First-principles data

Formula & Symmetry & Case & Method & Remark & Result & observed \\
\hline
MoO2Cl2 & - & N_O defect (site 2 of 2) in a sheet, 12.5% N & DFT (PBEsol) & - & ionization energy 7.5 eV & - \\
TiCo & - & (001)-cut slab, about 8 Å thick, with Ni for the outermost Co & DFT (r2SCAN) & - & density of states within about 0.2 eV of the Fermi level 0.847 states/eV per atom & - \\
Ag2Al & P2/m & Mg_Ag defect (next to 10 Ag and 2 Al), 1 in 16 & DFT (r2SCAN) & - & substitution energy -0.3 eV & - \\
MnCuGa & P-6m2 & (11-20) facet, 8.1 Å film & DFT (PBEsol) & - & work function 4.6 eV & - \\
SrSnP2O8 & P-3 & neutral H_i defect, 36-atom cell & evGW@r2SCAN & - & theoretical widest gap near the Fermi level 3.196 eV; theoretical gap between filled and empty levels 3.050 eV & undoped SrSnP2O8 (phase not stated): optical gap 3.76 eV (UV absorption edge, UV-Vis absorption) \\
HCoOCl & P63mc & - & M05-2X & - & theoretical widest gap near the Fermi level 7.963 eV; theoretical gap between filled and empty levels 7.963 eV; largest spin moment on one atom 2.792 μB & - \\
CaCu2Bi2O4Se2 & I4/mmm & neutral Bi_Cu defect, 33-atom cell & r2SCAN+D3(BJ) & - & density of states within about 0.4 eV of the Fermi level 0.400 states/eV per atom & - \\
BaPt2P2 & I4/mmm & neutral P_i defect, 25-atom cell, from the pure elements & r2SCAN-L & doubtful: it includes the strain energy of another functional's geometry & defect formation energy 1.7 eV & - \\
AuAsTe & P-1 & - & MS-PBEl & - & density of states within about 0.2 eV of the Fermi level 0.318 states/eV per atom & - \\
Ba4Ru3O10 & Cmce & N_O defect (site 1 of 4), 1 in 20 & DFT (PBEsol) & - & density of states within about 0.4 eV of the Fermi level 0.491 states/eV per atom; spin polarisation near the Fermi level -4.52 %; net spin moment of the cell 0.435 μB; largest spin moment on one atom 0.173 μB & - \\
LiRaFeF6 & P312 & neutral Ra_i defect, 27-atom cell, from the pure elements & DFT (PBEsol) & - & defect formation energy -2.5 eV & - \\
B-Ta2O5 & - & Ce_Ta defect, 1 in 12 & DFT (PBEsol) & - & substitution energy 1.9 eV & - \\